Computed values

Calculations on a Si dangling bond (backed by three Si, a centre of the Pb family) near the interface of SiO2 on Si(111) (1.1 Å into the Si from interface 1) with HSE06 (remark: one site in one model; shallow levels aren't counted) yield a stable charge with the Fermi level at the VBM of Si of 1 e and a stable charge with the Fermi level at the CBM of Si of -1 e.